Computed values

GGA-PBEsol gives a neutral Zn vacancy in Zn2CaP2 (space group No. 164) (30 atoms per supercell, pure elements as reference) an E_f of 2.29 eV.

PET-OMat-S (machine-learned potential) gives the (10-10) surface of IrCo3Ni2 (space group P-3m1) (8.8 Å film) an E_surf of 2.25 J m⁻².

PET-OMAD-S (machine-learned potential) predicts that Hf6C5N (space group No. 12) has a ΔHf of -1.21 eV per atom.

GGA-PBEsol predicts that ordered Si0.1Ge0.9 (space group No. 8) has a lattice parameter a of 6.915 Å, a unit-cell edge length b of 3.994 Å, a length of lattice vector c of 16.46 Å, a calculated density of 5.030 g cm⁻³, an average nearest-neighbour interatomic distance of 2.437 Å and a Si–neighbour distance averaged over the 4 closest atoms of 2.422 Å.

r²SCAN gives a nanosheet of ZrHf2S3Se3 (space group No. 8) (1-layer slab) an electron affinity (EA) of 5.08 eV.

r²SCAN gives a neutral Al vacancy (site 1 of 3) in Al6Zn (space group No. 166) (supercell size: 28 atoms, chemical potential limit: Al-rich) (remark: doubtful: it includes the strain energy of another functional's geometry) an E_f of 0.83 eV.

GGA-PBEsol predicts that a (110) slab of cubic AlP (9.7 Å thick) has an electron affinity (EA) of 4.81 eV.

r²SCAN gives a (110) slab of MoHfN2O2 (space group No. 12) (7.5 Å thick) an average nearest-neighbour interatomic distance of 1.849 Å, a geometric slab thickness excluding atomic radii of 6.615 Å and a minimum interatomic distance of 1.711 Å.

PET-MAD-S 1.6 (machine-learned potential) predicts that MoAsP (space group No. 8) has a transverse acoustic velocity vT in polycrystalline form of 3.656 km/s and a ΘD (elastic) of 478.1 K.

EAM (force field) predicts that Ni7PtCo2Fe2 (space group No. 25) has a compression modulus of 172 GPa.

GGA-PBE gives the (010) surface of Al4As3F3 (space group Cm) (5.9 Å film) a calculated minimum direct band gap of 1.191 eV.

HSE06@PBE gives a (100) slab of SnHfO4 (space group No. 65) (6.7 Å thick) an electron affinity (EA) of 5.48 eV.

GGA-PBE predicts that a (11-20) slab of BaCd2SbBi (space group No. 156) (7.4 Å thick) has an electron affinity (EA) of 3.42 eV.

GGA-PBE predicts that a (010) slab of monoclinic ZrO2 (space group No. 14) (5.2 Å thick) has an electron affinity (EA) of 1.70 eV. In experiments on ZrO2 (phase not stated), the electron affinity is 2.5 eV.

GGA-PBE gives In6P2As3Sb (space group No. 8) (remark: doubtful: it includes the strain energy of another functional's geometry) a ΔHf of -0.21 eV per atom.

GGA-PBE gives a (11-20) slab of RuWAl (space group No. 156) (5.7 Å thick) an average nearest-neighbour interatomic distance of 2.544 Å, a geometric slab thickness excluding atomic radii of 4.283 Å and a minimum interatomic distance of 2.521 Å.